Computed values

Task: estimate the r2SCAN+rVV10 result for a shorted capacitor of wurtzite Al0.67Sc0.33N (0001) between V(001) electrodes (8 cation planes thick, ordered alloy with zigzag chains of the rarer cation, bcc V strained to fit the film, single domain, planes counted from the interface that the polarization points away from) (remark: not checked against measurements; the electrode is strained by up to 5.4%; an interface reacted).
Answer: out-of-plane polar offset Δz(cation–anion) at cation plane 1 0.99 Å, out-of-plane polar offset Δz(cation–anion) at cation plane 2 0.48 Å, out-of-plane polar offset Δz(cation–anion) at cation plane 3 0.48 Å, out-of-plane polar offset Δz(cation–anion) at cation plane 4 0.48 Å, out-of-plane polar offset Δz(cation–anion) at cation plane 5 0.48 Å and out-of-plane polar offset Δz(cation–anion) at cation plane 6 0.48 Å

Task: estimate the transition-state theory on r2SCAN+rVV10 result for the reaction Al-O + CH3OH → Al-OCH3 + H-O of one molecule with one Al-O bond in a-Al$_{2}$O$_{3}$ (one typical site: 1.91 Å bond, attacked Al with 5 O neighbors, leaving O with 4 Al neighbors, angles to the bond 91°, 92° and 156°) (remark: not checked against measurements; a learned potential made the glass; other bonds change too; may be several orders of magnitude too high; the search is unsure in glasses with a metal; the attacked bond doesn't fully break; includes a lasting rearrangement of the glass; no tunnelling or back reaction).
Answer: base-10 logarithm of the per-bond reaction rate in s⁻¹ under equilibrium with the gas phase (p = 1 bar, T = 25 °C) -69.3

Task: estimate the HSE06 result for Ba$_{2}$Bi$_{3}$ in Immm, no. 71 (r2SCAN-optimized geometry with lattice parameters a < b < c) (remark: without dispersion, so weakly bound layers or chains may lie too far apart).
Answer: average Fermi velocity 8.28 ×10⁵ m/s

Q: What does CCSD(T)//ωB97X-D3(BJ) give for gaseous SiF2(NHMe) (name: difluoro(methylamido)silicon) (remark: not checked against measurements)?
A: The IE_v is 8.47 eV, the adiabatic ionisation energy is 7.24 eV, the EA_vert is 0.89 eV, the adiabatic EA is 1.73 eV and the vertical detachment energy of the anion is 2.59 eV.

Q: What does r2SCAN+rVV10 give for the removal of one surface atom as HfF4(g) on a-HfO$_{2}$ (initially 6.7 OH/nm²) with 3.3 OH/nm² replaced by F (surface unit cell of 1.20 nm²) (remark: not checked against measurements; a rebuilt layer, which a real surface needn't reach; an upper bound; one patch of a glass that a learned potential made)?
A: The removal energy at the easiest site found, with any ligands taken from the surface is 5.34 eV.

Q: What does ωB97M-V//ωB97X-D3(BJ) give for Ga(CF$_{3}$)$_{3}$⁺ → CF$_{3}$⁺ + Ga(CF$_{3}$)$_{2}$ (gas phase) (remark: not checked against measurements)?
A: The energy of dissociation at 0 K is 1.49 eV.

Task: estimate the r2SCAN+rVV10 on rescaled rev-vdW-DF2 geometries result for outward diffusion of O at the ferromagnetic Co(0001) surface (oxygen at 2.1 atoms per nm², moving from its lowest energy minimum at depths of 2.15 to 4.3 Å to its lowest at depths up to 2.15 Å).
Answer: overall energy barrier without zero-point correction 1.80 eV

Task: estimate the HISS result for self-trapped holes (a peroxide at charge +2) in amorphous Ga-Zn oxide (Ga:Zn = 1:5) (Fermi level at the conduction band minimum, against the perfect film) (remark: a learned potential made the glass; not checked against measurements, and a related check on crystals missed).
Answer: standard deviation over sites at the top of the valence band of the formation energy (charge +2) 0.26 eV

Q: What does PBEsol give for the band of the symmetric Hf-N stretch of N bonded to two C and Hf (mixed with the rock of CH3 bonded to N; one mode per cell) at the reacting site after the step Ge-H* + Hf(NMe2)4 → Ge-Hf(NMe2)3* + HNMe2 on H-passivated Ge(100)-2×1 surface made up of H–Ge–Ge–H dimers (1.3 nm² supercell) (remark: not checked against measurements; the product may have lower forms)?
A: The IR intensity per cell with the field normal to the surface is 3.5 km/mol.

Q: What does rev-vdW-DF2//r2SCAN+rVV10 give for the reaction CH3O3S* + H2 → MeSO3H + H* at a full inhibitor layer of methanesulfonic acid (bound by MeSO3H → CH3SO3* + ½ H2; 5.7 per nm²) on bare Ru(0001) (1.57 nm² cell) (remark: r2SCAN+rVV10 missed its lab check on layers' densities and losses; a higher saddle may lie on the way; the reference surface relaxed to a lower form)?
A: The ΔE‡ (from the adsorbed state) is 1.43 eV and the apparent activation energy relative to the separated reactants is 0.82 eV.

Q: What does r2SCAN molecular dynamics give for the recoil ejection of SiF from the surface of Si(111), with one H on each top Si atom, then modified (H replaced by F: 0.9 per nm²) (kick along the outward normal to the group SiF as a whole, which has 3 Si-Si bonds to the surface and whose Si lies 1.63 Å below the highest atom, 1.15 nm² cell at 0 K, one trajectory after a recoil of 8.119 eV)?
A: The maximum atomic displacement in the slab as the SiF clears the surface is 0.34 Å.

Q: What does r2SCAN+rVV10 give for a surface Ga atom (bonded to 3 O, and to N of the adsorbate; 1.8 Å below the adsorbate-free surface's top heavy atom; one of 2 alike) beside the adsorbed product of the step Ta(NMe2)5 → Ta(NMe2)4* + NMe2* on pristine am-InGaZnO$_{4}$ surface (areal coverage of 0.86 per square nanometer) (remark: one small patch, and a learned potential made the glass; the product may have lower forms)?
A: The distance from Ga to its nearest bonded O neighbour is 1.82 Å, the longest Ga–O bond length is 1.90 Å and the Ga–N bond length to the adsorbate is 1.94 Å.

Q: What does CCSD(T)//PBE0-D3(BJ) give for the gas-phase reaction SbCl2(OiPr) → SbCl2 + OiPr (remark: not checked against measurements)?
A: The reaction enthalpy for bond cleavage at 298 K is 320.5 kJ mol⁻¹.

Task: estimate the ωB97M-V//ωB97X-D3(BJ) result for gaseous InMe2(OtBu) (name: (tert-butoxo)dimethylindium).
Answer: cation energy change on optimisation from the neutral molecule's geometry -0.82 eV

Q: What does optB88-vdW//rev-vdW-DF2 give for B-covered Ir(211) surface (atomic B adlayer) (1.09 nm² surface supercell) (remark: the surface itself rearranges)?
A: The average formation energy per adsorbate at a coverage of 11.0 nm⁻², relative to gas-phase BH$_{3}$ and H$_{2}$ is -1.34 eV and the average formation energy per adsorbate at a coverage of 20.1 nm⁻², relative to gas-phase BH$_{3}$ and H$_{2}$ is -1.17 eV.

Q: What does PBEsol ΔSCF on r2SCAN geometries give for an added O atom (bonded to 5 Ti at 2.05 to 2.26 Å; in the electrode's outer plane) at O on N's site (in the electrode's outer plane) in a stack of amorphous HfO2 between TiN(001) electrodes (remark: atoms' shifts narrowly missed their lab check; one small model of the interface; the stack has a lower, rebuilt form; the shift's zero is unsure by a few tenths of an eV)?
A: The O 1s XPS peak shift toward higher binding energy relative to the mean line of defect-free a-HfO$_{2}$ at 3–5.5 Å from the metal is -0.60 eV, the O 1s ΔBE, initial-state part (ref. mean line 3–5.5 Å from the metal in defect-free a-HfO$_{2}$) is 0.15 eV and the core-hole screening contribution to the O 1s binding energy shift, referenced to the average over sites 3–5.5 Å from the metal in defect-free a-HfO$_{2}$ is -0.75 eV.

Task: estimate the HSE06 on r2SCAN geometries result for an O atom (neighbours Ga at 1.86 Å (which has 3 O), Zn at 1.95 Å (4 O), Zn at 1.95 Å (4 O); 3.2 Å from the defect) at an O vacancy (charge +1; the missing O was bonded to 1 In, 1 Ga and 2 Zn; nearest metals Ga at 1.8 Å, Zn at 2.0 Å, In at 2.5 Å, Zn at 2.6 Å and Ga at 3.2 Å) in a-In–Ga–Zn–O with cation ratio In:Ga:Zn = 1:1:4 (remark: a learned potential made the glass; this form is never the stable one in HSE06).
Answer: s contribution to the local spin moment in the PAW sphere 0.005 electrons and p-projected spin density integrated over the atomic PAW sphere 0.059 electrons

Q: What does scalar-relativistic PBE0 give for an isolated neutral He–Hg atom pair (lowest potential curve found, separated-atom asymptote set to zero) (remark: not checked against measurements)?
A: The E$_{int}$ at R = 0.35 Å is 736.0 eV, the E$_{int}$ at R = 0.4 Å is 520.9 eV, the E$_{int}$ at R = 0.45 Å is 376.0 eV, the E$_{int}$ at R = 0.5 Å is 276.4 eV, the E$_{int}$ at R = 0.6 Å is 157.5 eV and the E$_{int}$ at R = 0.7 Å is 95.09 eV.

Task: estimate the BEEF-vdW on rescaled rev-vdW-DF2 geometries result for molybdenum replacing one silicon atom in the topmost atomic plane of the nickel/silicon-terminated (111) surface of NiSi (b < a < c setting) (remark: the same calculation in rev-vdW-DF2 missed its lab check on pure metals; run without spin, though it may be magnetic; a whole plane shifted sideways, so it may depend on the slab's size; metastable, as a structure with a displaced host atom lies lower).
Answer: E$_{f}$(Mo_Si) with respect to solid Mo and Si 2.01 eV and solute segregation energy (zero at the corresponding site 4.9 Å deep, negative where this site is more stable) -0.46 eV

Task: estimate the r2SCAN result for an O atom (bonded to 2 Ga and 1 Zn; 3.81 Å from the defect) at interstitial H (charge -1; as H on metal; nearest metals Ga at 1.5 Å, Zn at 1.7 Å, Ga at 2.9 Å, Ga at 3.3 Å and Ga at 3.4 Å) in a-In–Ga–Zn–O with cation ratio In:Ga:Zn = 1:4:1 (remark: not checked against measurements; a learned potential made the glass; usually not the lowest form at this charge; without the cell's charged background, about 0.2 eV higher per unit of positive charge; with the core hole its sign may differ).
Answer: initial-state O 1s binding energy relative to the average for oxygen in the defect-free film -0.01 eV and initial-state oxygen 1s core-electron binding energy minus that of the same atom without the defect 0.02 eV

Task: estimate the HSE06 on r2SCAN geometries result for a Zn atom (bonded to 5 O; 3.49 Å from the defect) at an O vacancy (charge +2; the missing O was bonded to 2 Ga and 1 Zn; nearest metals Ga at 2.3 Å, Zn at 2.7 Å, Ga at 3.2 Å, Ga at 3.4 Å and Zn at 3.5 Å) in a-In–Ga–Zn–O with cation ratio In:Ga:Zn = 1:3:2 (remark: such values missed their lab check; a learned potential made the glass).
Answer: zinc-67 quadrupolar coupling C_Q 9.3 MHz

Q: What does scalar-relativistic LDA give for an isolated neutral Co–Sr atom pair (lowest state found, head-on (180° c.m. scattering), c.m. energies) (remark: not checked against measurements)?
A: The distance of closest approach at 1 eV is 1.617 Å, the distance of closest approach at 3 eV is 1.540 Å, the distance of closest approach at 10 eV is 1.401 Å, the distance of closest approach at 30 eV is 1.224 Å, the distance of closest approach at 100 eV is 0.997 Å and the distance of closest approach at 300 eV is 0.796 Å.

Q: What does PBE0-D3(BJ)//ωB97X-D3(BJ) give for bond breaking in a free TeCl molecule to give neutral Te and Cl atoms (remark: not checked against measurements)?
A: The BDE at 0 K is 2.72 eV.

Q: What does r2SCAN give for an In atom (bonded to 5 O at 2.05 to 2.17 Å) in amorphous In-Zn oxide (In:Zn = 1:2) (defect-free, quenched sample 1) (remark: such values missed their lab check, which had only other elements; a learned potential made the glass)?
A: The C_Q(¹¹⁵In) is 107 MHz and the quadrupolar asymmetry parameter η$_{Q}$ is 0.88.